We ran r²SCAN+rVV10 on polar orthorhombic (Pca21) HfO2 with Y on 6.25% of the cation sites and compensating vacancies on 1.56% of the O sites ((001) film at -3% biaxial strain, one quasi-random Hf30Y2O63 cell) (remark: not checked against measurements) and found that its a lattice parameter is 5.087 Å, its lattice constant b is 4.883 Å and its lattice constant c is 5.179 Å.
When thermal atomic layer deposition of Ru on Ru(0001) using Ru(cod)(CO)3 followed by O3 and then H2 (doses: 10 Pa for 2 s then 100 Pa for 10 s then 100 Pa for 10 s, with 5 s purges, cod: 1,5-cyclooctadiene) is calculated with a mean-field microkinetic model on optB88-vdW//rev-vdW-DF2 (worse than guessing on published processes) (remark: this model missed its lab check; the model has no sink for the precursor's carbon, so any that stays limits growth; self-limited growth), the net Ru growth per cycle at 400 °C is 2.2 atoms/nm².